Calculated properties

With DFT-PBEsol, we obtain for Li$_{2}$TaNbO$_{6}$ (space group R3) (-2.4% uniaxial strain parallel to [11$\bar{2}$0]) an electron effective mass of 1.00 mₑ.
Calculations on Lu2GaAlO6 (space group R3) with DFT-PBE yield an electron effective mass of 0.35 mₑ.
Experiment gives Nb2O5 (α) an electron mass of 4 m_e (oxygen-deficient, n-type, Seebeck effect). Calculations on R-Nb2O5 (space group C2/m) with DFT-PBEsol yield an electron effective mass of 0.57 mₑ.
With DFT-PBEsol, we obtain for HfZrTi$_{2}$O$_{8}$ (space group Cm) (under +2.25% shear between [010] and [100]) (remark: doubtful) an electron effective mass of 2.22 mₑ.